Computed values

hybrid DFT (HSE06) gives rhombohedral La<sub>2</sub>AsTe [R-3m] (-1% equibiaxial strain in (11-20)) a density of states within about 0.2 eV of the Fermi level of 0.362 states/eV per atom, a mean Fermi velocity of 6.523 10⁵ m/s, an energy relative to the unstrained cell of 2.421 meV/atom and a mean in-plane stress, positive in tension of -1.257 GPa.